Simulation summary

Q: What does HSE06 on r²SCAN geometries give for an O atom (bonded to 1 In, 1 Ga and 1 Zn; 2.50 Å from the defect) at an O vacancy holding two H (charge +2; as one H on metal and a hydroxyl; the missing O was bonded to 1 In and 2 Ga; nearest metals Ga at 1.7 Å, In at 2.2 Å, Ga at 2.5 Å, Zn at 3.0 Å and Ga at 3.5 Å) in low-density a-InGaZnO4 (ρ = 5.53 g/cm³) (remark: such values missed their lab check; a learned potential made the glass)?
A: The quadrupole coupling C_Q of ¹⁷O is 5.82 MHz.